Simulation summary

According to DFT-r2SCAN, the (20-1) surface plane of Cu15Sc7Ir8O30 (#12) (remark: may be polar) has a surface energy γ of 1.33 J/m2.
At the DFT-PBEsol level, the (02-21) surface plane of Li24CuZn7P4 (#156) shows a surface energy γ of 0.73 J/m2.
According to r2SCAN+rVV10, the (211) surface plane of Ba2InSb2F (#132) has a surface energy γ of 0.58 J/m2.
At the r2SCAN+rVV10 level, the (11-20) surface plane of MgCdTeSe (#160) shows a surface energy γ of 0.43 J/m2.
According to DFT-r2SCAN, the (11-20) surface plane of WTeO6 (#148) has a surface energy γ of 1.17 J/m2.
At the r2SCAN+rVV10 level, the (-331) surface plane of ordered Ga0.5Al1.5Te3 (#1) shows a surface energy γ of 0.49 J/m2.
According to DFT-PBEsol, the (20-23) surface plane of YPd2Ga (#194) has a surface energy γ of 1.47 J/m2.
At the r2SCAN+rVV10 level, the (211) surface plane of CdIn2SnAs4 (#121) shows a surface energy γ of 0.76 J/m2.
According to DFT-r2SCAN, the (1-11) surface plane of OsSi4P4 (#1) (remark: may be polar) has a surface energy γ of 1.50 J/m2.
According to r2SCAN+rVV10, the (10-12) surface of BiRu2O6 (P-31m) has a surface energy γ of 1.12 J/m2.
According to r2SCAN+rVV10, the (111) surface plane of Cs5RbPtTe2 (#38) has a surface energy γ of 0.30 J/m2.
At the DFT-r2SCAN level, the (100) surface plane of Li4Sc3Zr7Ir8Cu3Sn6Sb4 (#3) (remark: may be polar) shows a surface energy γ of 1.68 J/m2.
According to DFT-r2SCAN, the (010) surface plane of YThSi2 (#11) has a surface energy γ of 1.15 J/m2.
At the DFT-r2SCAN level, the (0001) surface of Zr12PtC8Bi8 (R-3m) (another cut) shows a surface energy γ of 0.38 J/m2.
According to r2SCAN+rVV10, the (11-2) surface plane of C3AsN3F8 (#15) has a surface energy γ of 0.11 J/m2.
At the r2SCAN+rVV10 level, the (100) surface plane of SnICl (#29) shows a surface energy γ of 0.20 J/m2.
At the DFT-r2SCAN level, the (100) surface of Pb2CoTaO6 (Fm-3m) (no spin) shows a surface energy γ of 0.97 J/m2.
According to DFT-r2SCAN, the (110) surface plane of Ba2ZnS3 (#62) has a surface energy γ of 0.56 J/m2.
At the DFT-r2SCAN level, the (21-30) surface plane of Ba3Ca3Au2Si (#189) shows a surface energy γ of 0.45 J/m2.
According to DFT-r2SCAN, the (010) surface plane of PbZrO4 (#13) has a surface energy γ of 1.00 J/m2.
According to DFT-r2SCAN, the (01-1) surface of NaLi6Pb8Cl24 (P-1) (remark: perhaps lowered by a distortion) has a surface energy γ of 0.18 J/m2.
According to DFT (LDA), the (001) surface plane of TaIr2 (#62) has a surface energy γ of 2.96 J/m2.
According to r2SCAN+rVV10, the (01-18) surface plane of Li8Zn2As2Se3 (#166) has a surface energy γ of 0.58 J/m2.
At the r2SCAN+rVV10 level, the (100) surface of In7GeCAs7S32 (P1) shows a surface energy γ of 0.41 J/m2.